DFT results

- InAlSiTe₄ in I222, orthorhombic: HSE06 theoretical electronic band gap 1.6 eV
- monoclinic lutetium oxide: HSE06 theoretical electronic band gap 5.7 eV; vs expt.: Lu2O3 (cubic, Ia-3): band gap 5.8 eV
- TiZn₁₆Sn₇Si₈As₃₂ in P4̄, tetragonal: r2SCANh theoretical electronic band gap 1.6 eV
- K₂SiTeO₆ in R3, rhombohedral: HSE06 theoretical electronic band gap 5.1 eV
- TlIn₅Hf₂(BO₃)₈ in R3̄, rhombohedral: DD-r2SCANH with spin-orbit coupling theoretical electronic band gap 5.2 eV
- copper zinc silicon selenide (Cu₂ZnSiSe₄) in P4̄2₁m, tetragonal: HSE06 theoretical electronic band gap 1.6 eV; vs expt.: Cu2ZnSiSe4 (orthorhombic, wurtzite-derived, Pmn21): band gap 2.2 eV
- ZnInAl₄As₅Te in Pmc2₁, orthorhombic: HSE06 theoretical electronic band gap 2.2 eV
- Cu₃MoAsSe₃ in Pma2, orthorhombic: r2SCAN theoretical electronic band gap 0.7 eV
- CaSmAlSiO₆ in R3, rhombohedral: HSE06 (remark: 4f levels left out) theoretical electronic band gap 6.5 eV
- Pt2AlGe in P21/c: PBEsol theoretical electronic band gap 0.0 eV
- MgSbF₅ in P4/n, tetragonal: HSE06 theoretical electronic band gap 6.5 eV
- CuGeAsS in R3m: HSE06 theoretical electronic band gap 0.3 eV
- ScRhTe in F4̄3m, cubic: r2SCAN+rVV10 theoretical electronic band gap 0.9 eV
- Rb₂AgSbTe₄ in Fddd, orthorhombic: HSE06 theoretical electronic band gap 0.1 eV
- Sc3AsSe in P4/nmm: r2SCAN theoretical electronic band gap 0.0 eV
- TlSc₂₃Se₂₄S₂₄ in P1, triclinic: HSE06 theoretical electronic band gap 1.3 eV